Within rVV10, As3Ga3N4Sb2 (P3m1, trigonal) (pressure: 3 GPa) is found to have a density of states within about 0.4 eV of the Fermi level of 0.356 states/eV per atom.
Sn3Zr3P5N3 (P-6, hexagonal) was studied in DFT-PBEsol, where its density of states within about 0.4 eV of the Fermi level equals 0.141 states/eV per atom.
Within r²SCAN+rVV10, Ga3B3N5As (P3m1, trigonal) (biaxially strained by -0.75% in the (0001) plane) is found to have a density of states within about 0.4 eV of the Fermi level of 0.111 states/eV per atom, an energy relative to the unstrained cell of 1.927 meV/atom and a mean in-plane stress, positive in tension of -3.610 GPa.
Ba2LaCu3O7 (Pmmm) (-1% biaxial strain in the (001) plane) was studied in DFT-r2SCAN, where its density of states within about 0.4 eV of the Fermi level equals 0.316 states/eV per atom and its mean in-plane stress, positive in tension equals -2.896 GPa.
Within WC, intermetallic Pd2Ni3 (Immm, orthorhombic) (ferromagnetic) is found to have a density of states within about 0.4 eV of the Fermi level of 1.531 states/eV per atom, a spin polarisation near the Fermi level of -62.15 % and a largest spin moment on one atom of 0.795 μB.
Within DFT-PBEsol, manganese cadmium zinc oxide (MnCd2Zn5O8) (P3m1, trigonal) is found to have a density of states within about 0.4 eV of the Fermi level of 0.063 states/eV per atom, a spin polarisation near the Fermi level of 65.51 % and a largest spin moment on one atom of 3.754 μB.
Within r²SCAN+D3(BJ)+SOC, AlB5P6 (Amm2, orthorhombic) is found to have a density of states within about 0.4 eV of the Fermi level of 0.050 states/eV per atom.
Within AM05, C36 NbCo2 (pressure: 20 GPa) is found to have a density of states within about 0.4 eV of the Fermi level of 1.374 states/eV per atom.
Within DFT-r2SCAN, Pt2Ni6GeSi7 (Pm) (-3% biaxial strain in the (001) plane) is found to have a density of states within about 0.4 eV of the Fermi level of 0.316 states/eV per atom, an energy relative to the unstrained cell of 23.10 meV/atom and a mean in-plane stress, positive in tension of -9.609 GPa.
PtCo7Ge7Si (Cm) (-3% biaxial strain in the (010) plane) was studied in DFT-PBE (remark: doubtful), where its density of states within about 0.4 eV of the Fermi level equals 0.632 states/eV per atom.
intermetallic Fe3Pt3PdNi5 (Pm, monoclinic) (uniaxially strained by +1% along [100]) was studied in DFT-r2SCAN, where its density of states within about 0.4 eV of the Fermi level equals 0.647 states/eV per atom, its spin polarisation near the Fermi level equals -53.98 % and its largest spin moment on one atom equals 3.381 μB.
intermetallic TaCo3 (R-3m, rhombohedral) was studied in DFT-PBE, where its density of states within about 0.4 eV of the Fermi level equals 1.035 states/eV per atom.